Computed values

PBEsol on r2SCAN+rVV10 geometries run on Ge on the Ga site at the 180° domain boundary on the (21-30) plane in wurtzite GaN, kinked IDB*, kink spacing 2½ cells, migrating by kink motion, charge state +1, one defect per 87 Å² of wall (remark: not checked against measurements) finished: ΔE‡ for motion of the undefected domain wall, same area of wall = 1.095 eV
r2SCAN on r2SCAN+rVV10 geometries run on Mg substituting for Al paired with an N vacancy at the 180° domain wall on (11-20) in wurtzite AlN, armchair polarity inversion boundary, defect pair with q = +2 at (0.333, 0.667, 0) and (-0.333, 0.333, 0) in nonpolar parent coordinates, areal pair density 1/(107 Å²), migrating boundary held planar (remark: not checked against measurements) finished: ΔE‡ for motion of the undefected domain wall, same area of wall = 2.048 eV
PBEsol on r2SCAN+rVV10 geometries run on La_Zr–V_O complex at the 180° (100) domain wall in orthorhombic Pca2_1 ZrO2, tetragonal distortion reversed and polar layers not offset, charge +1, defect at fractional (0, 0, 0) and (-0.25, -0.25, 0.25) of the non-polar parent cell, 3-coordinate O site, one defect per 51 Å² of wall, wall migrating with O moving across the cation plane (remark: not checked against measurements) finished: ΔE‡ for motion of the undefected domain wall, same area of wall = 0.086 eV
PBEsol on r2SCAN+rVV10 geometries run on strontium on the hafnium sublattice at the 90-degree head-to-tail (011) domain wall in Pca21-phase HfO2, twin variants related by abc → acb, charge state -2, defect coordinates (0, 0, 0) referred to the paraelectric parent cell, one defect in 74 Å² of wall, wall moves by O displacements within the original cation tetrahedra (remark: not checked against measurements) finished: ΔE‡ for motion of the undefected domain wall, same area of wall = 0.079 eV
LDA on r2SCAN+rVV10 geometries run on Mg in place of Ti at the 180° domain wall on (100) in tetragonal BaTiO3, with a and b clamped to SrTiO3, charge -2, defect at (0.5, 0.5, 0.5) of the non-polar parent's cell, one defect per 65 Å² of wall, wall moving held flat (remark: not checked against measurements; may not be converged with the cell's length) finished: ΔE‡ for motion of the undefected domain wall, same area of wall = 0.378 eV
LDA on r2SCAN+rVV10 geometries run on Ti on the Ga site at the 180° domain boundary on the (21-30) plane in wurtzite GaN, kinked IDB*, kink spacing 2½ cells, migrating by kink motion, charge state +1, one defect per 87 Å² of wall (remark: not checked against measurements) finished: ΔE‡ for motion of the undefected domain wall, same area of wall = 1.146 eV
r2SCAN+rVV10 run on Gd in place of Hf paired with a vacancy of O at the 180° domain wall on (100) in polar orthorhombic (Pca21) Hf0.5Zr0.5O2, with the tetragonal pattern reversed and the polar layers in register, cations ordered in planes that alternate along c, charge +1, defect at (0, 0, 0) and (0.25, -0.25, 0.25) of the non-polar parent's cell, 3-fold O site, one defect per 51 Å² of wall, wall moving with oxygen crossing the cation plane (remark: not checked against measurements) finished: ΔE‡ for motion of the undefected domain wall, same area of wall = 0.112 eV